## orthorhombic FeBiI (iron bismuth iodide) [#31], under uniaxial strain of -2.25% in the [001] direction
PBEsol results
first-shell Bi bond distance (max.): 2.659 angstrom

## monoclinic Li3Al2Bi2 intermetallic [#12], -2.4% (100) biaxial strain
PBEsol results
first-shell Bi bond distance (max.): 2.956 angstrom
out-of-plane strain normal to (100): 2.114 %